Calculated properties

NaSr₂Rh in R-3m by r²SCAN -> net spin moment 0.0 μ_B/atom
NaAlTe₂ in I-42d by r2SCAN+rVV10 -> net spin moment 0.0 μ_B/atom
PdPS in Pbcn by optB86b-vdW -> net spin moment 0.0 μ_B/atom
CsPt₃TlPb₃ in R-3m by r²SCAN -> net spin moment 0.0 μ_B/atom
CaNb2S4 in Pbcm by r²SCAN -> net spin moment 0.0 μ_B/atom
CsBF₄ in P4/n by r²SCAN -> net spin moment 0.0 μ_B/atom
Ni₂SbTe in P-6m2 by r²SCAN -> net spin moment 0.0 μ_B/atom
SrPtAs in P6₃/mmc by r²SCAN -> net spin moment 0.0 μ_B/atom